| crystal | system | theory | remark | single stable charge state over the full range of E_F in the Si gap [e] |
|---|---|---|---|---|
| O-vacancy defect near the SiO2/Si(001) interface, structure 3 | layer: amorphous SiO2, distance from interface 1: 0.4 Å, bonded atoms: 2 Si | DFT-r2SCAN | one site in one model; shallow levels aren't counted | 0.00 |